Computed values

Within DFT (PBEsol), Ca₃Mg₂Cu₂P₄ (calcium magnesium copper phosphide) (#164) is found to have an elastic stiffness coefficient c33 of 101.7 GPa, an elastic stiffness coefficient c44 of 48.10 GPa, an isotropic Poisson ratio (VRH) of 0.214, a polycrystalline longitudinal sound velocity of 6.440 km/s, a shear sound speed (polycrystalline) of 3.885 km/s and a θD from elastic constants of 477.8 K.
Within DFT (PBEsol), ZnLaLuSiO₆ (#146) is found to have an elastic stiffness coefficient c33 of 282.8 GPa, an elastic stiffness coefficient c44 of 60.10 GPa, an isotropic Poisson ratio (VRH) of 0.310, a polycrystalline longitudinal sound velocity of 5.875 km/s, a shear sound speed (polycrystalline) of 3.085 km/s and a θD from elastic constants of 464.7 K.
Within DFT (PBEsol), HfWTi₂C₄ (hafnium tungsten titanium carbide) (#160) is found to have an elastic stiffness coefficient c33 of 529.3 GPa, an elastic stiffness coefficient c44 of 222.7 GPa, an isotropic Poisson ratio (VRH) of 0.209, a polycrystalline longitudinal sound velocity of 7.550 km/s, a shear sound speed (polycrystalline) of 4.577 km/s and a θD from elastic constants of 687.2 K.
Within DFT (PBEsol), Ti₂InSb₃ (titanium indium antimonide) (#115) is found to have an elastic stiffness coefficient c33 of 179.6 GPa, an elastic stiffness coefficient c44 of 49.55 GPa, a direction-averaged Drude plasma frequency of 3.309 eV, a basal-plane Drude plasma energy ħω_p of 3.824 eV, a Drude ħω_p (c-axis component) of 1.897 eV and a product of resistivity and electron mean free path, averaged over directions of 20.36 10⁻¹⁶ Ω m².
Within DFT (PBEsol), intermetallic Ti₃Mo₂Ni (#123) is found to have an elastic stiffness coefficient c33 of 282.3 GPa, an elastic stiffness coefficient c44 of 26.74 GPa, a direction-averaged Drude plasma frequency of 5.216 eV, a basal-plane Drude plasma energy ħω_p of 5.626 eV, a Drude ħω_p (c-axis component) of 4.280 eV and a product of resistivity and electron mean free path, averaged over directions of 7.475 10⁻¹⁶ Ω m².
Within DFT (PBEsol), Mg₃GaN₃ (magnesium gallium nitride) (#123) is found to have an elastic stiffness coefficient c33 of 250.9 GPa, an elastic stiffness coefficient c44 of 34.11 GPa, an isotropic Poisson ratio (VRH) of 0.291, a polycrystalline longitudinal sound velocity of 6.825 km/s, a shear sound speed (polycrystalline) of 3.702 km/s and a θD from elastic constants of 539.5 K.
SrCd₂H₆ (strontium cadmium hydride) (#162) was studied in DFT (PBEsol), where its elastic stiffness coefficient c33 equals 45.09 GPa, its elastic stiffness coefficient c44 equals 18.53 GPa, its Γ-point frequency of the computational cell's topmost phonon branch equals 1284 cm⁻¹, its isotropic Poisson ratio (VRH) equals 0.387, its polycrystalline longitudinal sound velocity equals 3.447 km/s and its shear sound speed (polycrystalline) equals 1.478 km/s.
CdTiTeO₆ (#149) was studied in DFT (PBEsol), where its elastic stiffness coefficient c33 equals 132.7 GPa, its elastic stiffness coefficient c44 equals 33.95 GPa, its isotropic Poisson ratio (VRH) equals 0.330, its polycrystalline longitudinal sound velocity equals 5.670 km/s, its shear sound speed (polycrystalline) equals 2.855 km/s and its θD from elastic constants equals 413.1 K.
intermetallic TiRu₄Al₃ (#123) was studied in DFT (PBEsol), where its elastic stiffness coefficient c33 equals 354.3 GPa, its elastic stiffness coefficient c44 equals 115.0 GPa, its isotropic Poisson ratio (VRH) equals 0.290, its polycrystalline longitudinal sound velocity equals 6.702 km/s, its shear sound speed (polycrystalline) equals 3.643 km/s and its θD from elastic constants equals 509.2 K.
SrSi₂ (strontium silicide) (#164) was studied in r2SCAN meta-GGA, where its elastic stiffness coefficient c33 equals 76.13 GPa, its elastic stiffness coefficient c44 equals 47.06 GPa, its Γ-point frequency of the computational cell's topmost phonon branch equals 418.5 cm⁻¹, its isotropic Poisson ratio (VRH) equals 0.234, its polycrystalline longitudinal sound velocity equals 5.759 km/s and its shear sound speed (polycrystalline) equals 3.395 km/s.
Within DFT-LDA, Ge₃SeTe₂ (#156) is found to have an elastic stiffness coefficient c33 of 59.48 GPa, an elastic stiffness coefficient c44 of 41.33 GPa, an isotropic Poisson ratio (VRH) of 0.216, a polycrystalline longitudinal sound velocity of 3.872 km/s, a shear sound speed (polycrystalline) of 2.331 km/s and a θD from elastic constants of 264.4 K.
Within DFT (PBEsol), GeTi₂SiSb₂ (#115) is found to have an elastic stiffness coefficient c33 of 230.6 GPa, an elastic stiffness coefficient c44 of 100.8 GPa, a direction-averaged Drude plasma frequency of 3.914 eV, a basal-plane Drude plasma energy ħω_p of 4.500 eV, a Drude ħω_p (c-axis component) of 2.338 eV and a product of resistivity and electron mean free path, averaged over directions of 16.82 10⁻¹⁶ Ω m².
ZrTiNSe (P-6m2) was studied in DFT (PBEsol), where its elastic stiffness coefficient c33 equals 315.0 GPa, its elastic stiffness coefficient c44 equals 125.1 GPa, its isotropic Poisson ratio (VRH) equals 0.246, its polycrystalline longitudinal sound velocity equals 6.789 km/s, its shear sound speed (polycrystalline) equals 3.942 km/s and its θD from elastic constants equals 538.8 K.
Within DFT (PBEsol), Fr2KInH2F4 (I4/mmm) is found to have an elastic stiffness coefficient c33 of 43.52 GPa, an elastic stiffness coefficient c44 of 10.42 GPa, an isotropic Poisson ratio (VRH) of 0.286, a polycrystalline longitudinal sound velocity of 2.945 km/s, a shear sound speed (polycrystalline) of 1.612 km/s and a θD from elastic constants of 197.8 K.
MgAg₂HfTe₄ (magnesium silver hafnium telluride) (#121) was studied in DFT (PBEsol), where its elastic stiffness coefficient c33 equals 50.64 GPa, its elastic stiffness coefficient c44 equals 9.65 GPa, its Γ-point frequency of the computational cell's topmost phonon branch equals 223.4 cm⁻¹, its isotropic Poisson ratio (VRH) equals 0.410, its polycrystalline longitudinal sound velocity equals 3.051 km/s and its shear sound speed (polycrystalline) equals 1.194 km/s.
Within rVV10, Ag₂TeI₆ (#162) is found to have an elastic stiffness coefficient c33 of 24.62 GPa, an elastic stiffness coefficient c44 of 3.22 GPa and an isotropic Poisson ratio (VRH) of 0.359.
Ti₂Ta₂N₃ (titanium tantalum nitride) (#139) was studied in HSE06 hybrid DFT, where its elastic stiffness coefficient c33 equals 647.4 GPa, its elastic stiffness coefficient c44 equals 134.2 GPa, its isotropic Poisson ratio (VRH) equals 0.268, its polycrystalline longitudinal sound velocity equals 7.001 km/s, its shear sound speed (polycrystalline) equals 3.943 km/s and its θD from elastic constants equals 585.6 K.
KLiBe₂P₂ (potassium lithium beryllium phosphide) (#164) was studied in DFT (PBEsol), where its elastic stiffness coefficient c33 equals 44.30 GPa, its elastic stiffness coefficient c44 equals 27.14 GPa, its isotropic Poisson ratio (VRH) equals 0.188, its polycrystalline longitudinal sound velocity equals 6.990 km/s, its shear sound speed (polycrystalline) equals 4.335 km/s and its θD from elastic constants equals 558.3 K.
Ni₂PdSi₂ (nickel palladium silicide) (#127) was studied in DFT (PBEsol), where its elastic stiffness coefficient c33 equals 261.5 GPa, its elastic stiffness coefficient c44 equals 64.90 GPa, its isotropic Poisson ratio (VRH) equals 0.340, its polycrystalline longitudinal sound velocity equals 6.231 km/s, its shear sound speed (polycrystalline) equals 3.068 km/s and its θD from elastic constants equals 450.1 K.
Within DFT (PBEsol), TaNiP (P63/mmc) is found to have an elastic stiffness coefficient c33 of 310.1 GPa, an elastic stiffness coefficient c44 of 119.8 GPa, a direction-averaged Drude plasma frequency of 2.395 eV, a basal-plane Drude plasma energy ħω_p of 2.448 eV, a Drude ħω_p (c-axis component) of 2.285 eV and a product of resistivity and electron mean free path, averaged over directions of 24.37 10⁻¹⁶ Ω m².
Within DFT (PBEsol), intermetallic Sc₃Pt₂Mg (#123) is found to have an elastic stiffness coefficient c33 of 98.50 GPa, an elastic stiffness coefficient c44 of 53.03 GPa, a direction-averaged Drude plasma frequency of 4.406 eV, a basal-plane Drude plasma energy ħω_p of 5.092 eV, a Drude ħω_p (c-axis component) of 2.528 eV and a product of resistivity and electron mean free path, averaged over directions of 13.00 10⁻¹⁶ Ω m².
Within DFT (PBEsol), BaCa2PSb (P4mm) is found to have an elastic stiffness coefficient c33 of 28.18 GPa, an elastic stiffness coefficient c44 of 7.50 GPa, an isotropic Poisson ratio (VRH) of 0.323, a polycrystalline longitudinal sound velocity of 3.616 km/s, a shear sound speed (polycrystalline) of 1.851 km/s and a θD from elastic constants of 185.6 K.
Within HSE06 hybrid DFT, CaNi₂GaSi (calcium nickel gallium silicide) (#107) is found to have an elastic stiffness coefficient c33 of 121.8 GPa, an elastic stiffness coefficient c44 of 41.49 GPa, an isotropic Poisson ratio (VRH) of 0.320, a polycrystalline longitudinal sound velocity of 5.104 km/s, a shear sound speed (polycrystalline) of 2.624 km/s and a θD from elastic constants of 346.1 K.
Cs3Li3Sb2 (R-3m) was studied in DFT (PBEsol), where its elastic stiffness coefficient c33 equals 20.93 GPa, its elastic stiffness coefficient c44 equals 7.12 GPa, its isotropic Poisson ratio (VRH) equals 0.334, its polycrystalline longitudinal sound velocity equals 2.336 km/s, its shear sound speed (polycrystalline) equals 1.165 km/s and its θD from elastic constants equals 115.7 K.